DFT results

Compound, Symmetry, Functional, Remark, Formation energy from the elements [eV/atom]
SnSi3C2Ge2, P3m1, GGA-PBE, doubtful: it includes the strain energy of another functional's geometry, 0.19